When an O atom (neighbours Ga at 1.88 Å (which has 4 O), Ga at 2.03 Å (5 O), In at 2.22 Å (5 O), In at 2.27 Å (5 O)) in amorphous InGaZnO₄ with a low mass density of 4.75 g cm⁻³ (melt-quench model no. 3, without defects, 1 eV smearing, energy calibration from the experimental ZnO peak position) is calculated with r²SCAN with half a core hole (remark: not checked against measurements; a learned potential made the glass), the O K-edge σ_abs at peak 1 of 5 is 0.85 Mb, the O K-edge XAS intensity at the top of peak 2 of 5 (as a cross section) is 1.00 Mb, the peak absorption cross section σ_peak at the oxygen K edge (3rd peak out of 5) is 1.02 Mb, the cross section at the 4th of 5 maxima in the O K-edge XANES is 0.90 Mb and the cross section at the 5th of 5 maxima in the O K-edge XANES is 0.56 Mb.